{"formula": "Cs2Rb2Au2HCl", "sg": "P2/m, No. 10", "xc": "HSE06", "mean bond length at the Cs site for 6-fold coordination [angstrom]": 3.480, "mean bond length at the Rb site for 6-fold coordination [angstrom]": 3.476}
{"formula": "Cs3Bi3Te2SSe3", "sg": "Cm", "xc": "r2SCAN", "mean bond length at the Cs site for 6-fold coordination [angstrom]": 3.670}
{"formula": "Cs2CaThSe4", "sg": "P2/m, No. 10", "xc": "r2SCAN", "mean bond length at the Cs site for 6-fold coordination [angstrom]": 3.633}
{"formula": "ordered Cs0.5K0.5O", "sg": "C2/c, No. 15", "xc": "r2SCAN", "mean bond length at the Cs site for 6-fold coordination [angstrom]": 2.940}